DFT results

crystal	symmetry	system	theory	remark	result
Pt2NiAgCu8	P2/m	-	MACE-MPA-0 (machine-learned potential)	-	lowest optical-branch frequency at the BZ center (negative for an imaginary mode) 62.24 cm-1
NiCr2S4	C2/m	-	PET-OMat-S (machine-learned potential)	-	average volume per atom 15.7 Å^3/atom
Al8Ga2P4Sb5As	C2, #5	-	DFT-r2SCAN	-	average volume per atom 24.9 Å^3/atom
TlSe-type GaInSe2	I4/mcm, #140	at p = 2 GPa	DFT-HSE06	-	average volume per atom 24.6 Å^3/atom
MnSrF6	P312, #149	-	DFT-PBEsol	doubtful	hole effective mass (harmonic mean over directions) 6.190 m_0
ZnHgBe2S4	Cm, #8	-	DFT-HSE06	-	density ρ 4.666 g/cm³; avg. NN distance r_NN 2.182 Å; a 12.53 Å; unit-cell edge length b 3.692 Å; lattice parameter c 6.438 Å; conventional unit cell angle β 99.71 deg
SnCu2Pd2	C2/m, #12	+3% biaxial strain parallel to (001)	DFT-PBEsol	-	density of states N(E) averaged over approximately E_F ± 0.2 eV 0.397 states/eV per atom; energy difference ΔE with respect to the unstrained lattice 7.593 meV atom⁻¹; average in-plane stress (σ_xx + σ_yy)/2 (tensile > 0) 3.051 GPa
In4P3As	R3m, #160	-	GW (G0W0@r²SCAN)	-	calculated band gap 0.96 eV